Calculated properties

We ran DFT-r2SCAN on Hf2Zn3 (Cmcm) and found that its maximum ρλ over the transport axes is 37.7 ×10⁻¹⁶ Ω m².